## intermediate in the aqueous cleavage of the Si-H bond of SiH2(OH)-H by HF, 3 further explicit waters, etchant at 1 mol/L, associative path; at this point: adduct
ωB97M-V/SMD//B3LYP-D4 results
WBI of the Si–H bond to the leaving group: 0.89
central Si atomic charge (IAO): 1.07 e
IAO-derived partial atomic charge on the H being displaced: -0.23 e
Si-F Wiberg bond order (new bond): 0.42

## intermediate in the aqueous cleavage of the Si-H bond of SiH2(CH3)-H (a cluster model of hydrogen-rich SiC or SiCO) by HF2⁻, 3 further explicit waters, etchant at 1 mol/L, associative path; at this point: adduct
ωB97M-V/SMD//B3LYP-D4 results
WBI of the Si–H bond to the leaving group: 0.75
central Si atomic charge (IAO): 0.90 e
IAO-derived partial atomic charge on the H being displaced: -0.31 e
Si-F Wiberg bond order (new bond): 0.27

## second transition state in the aqueous cleavage of the Si-H bond of Si(SiH3)3-H (a cluster model of silicon) by F⁻, 2 further explicit waters, etchant at 1 mol/L, associative path; at this point: Si-H breaks and H transfer
ωB97M-V/SMD//B3LYP-D4 results
WBI of the Si–H bond to the leaving group: 0.05
central Si atomic charge (IAO): 0.51 e
IAO-derived partial atomic charge on the H being displaced: -0.14 e

## intermediate in the aqueous cleavage of the Si-H bond of SiH(GeH3)(OH)-H (a cluster model of SiGe) by HF2⁻, 3 further explicit waters, etchant at 1 mol/L, associative path; at this point: adduct
ωB97M-V/SMD//B3LYP-D4 results
WBI of the Si–H bond to the leaving group: 0.90
central Si atomic charge (IAO): 0.95 e
IAO-derived partial atomic charge on the H being displaced: -0.20 e
Si-F Wiberg bond order (new bond): 0.37

## intermediate in the aqueous oxidation of the Si-H bond of Si(SiH3)2F-H (a cluster model of silicon) by H2O2 with F⁻, 3 further explicit waters, etchant at 1 mol/L, its parts already together, multistep oxidation; at this point: adduct
ωB97M-V/SMD//B3LYP-D4 results
WBI of the Si–H bond to the leaving group: 0.91
central Si atomic charge (IAO): 0.75 e
IAO-derived partial atomic charge on the H being displaced: -0.17 e
Si-O Wiberg bond order (new bond): 0.36

## second transition state in the aqueous cleavage of the Si-H bond of SiH(SiH3)2-H (a cluster model of silicon) by HF, 6 further explicit waters, etchant at 1 mol/L, associative path; at this point: Si-H breaks and H transfer
ωB97M-V/SMD//B3LYP-D4 results
WBI of the Si–H bond to the leaving group: 0.35
central Si atomic charge (IAO): 0.57 e
IAO-derived partial atomic charge on the H being displaced: -0.28 e

## the second transition state in the aqueous oxidation of the Si-H bond of SiH(GeH3)2-H (a cluster model of SiGe) by ClO⁻, 3 further explicit waters, etchant at 1 mol/L, multistep oxidation; at this point: H-O forms, Si-H breaks and O-Cl breaks
ωB97M-V/SMD//B3LYP-D4 results
WBI of the Si–H bond to the leaving group: 0.61
central Si atomic charge (IAO): 0.60 e
IAO-derived partial atomic charge on the H being displaced: -0.09 e

## intermediate in the aqueous oxidation of the Si-H bond of Si(OH)3-H by H2O2 with HF, 3 further explicit waters, etchant at 1 mol/L, its parts already together, multistep oxidation; at this point: adduct
ωB97M-V/SMD//B3LYP-D4 results
WBI of the Si–H bond to the leaving group: 0.80
central Si atomic charge (IAO): 1.63 e
IAO-derived partial atomic charge on the H being displaced: -0.24 e

## the first transition state in the aqueous oxidation of the Si-H bond of Si(GeH3)3-H (a cluster model of SiGe) by H2O2 with NH3, 3 further explicit waters, etchant at 1 mol/L, its parts already together, multistep oxidation; at this point: Si-O forms
ωB97M-V/SMD//B3LYP-D4 results
WBI of the Si–H bond to the leaving group: 0.93
central Si atomic charge (IAO): 0.29 e
IAO-derived partial atomic charge on the H being displaced: -0.12 e
Wiberg bond index (WBI) for the incipient Si–O bond: 0.17